First-principles data

Compound  Space group  Method  Atomic volume [Å3/atom]
niobium molybdenum silicide (Nb₂MoSi₆)  C222  r²SCAN  14
calcium lanthanum selenide (Ca₂LaSe₃)  Immm  PET-OMAD-S (machine-learned potential)  26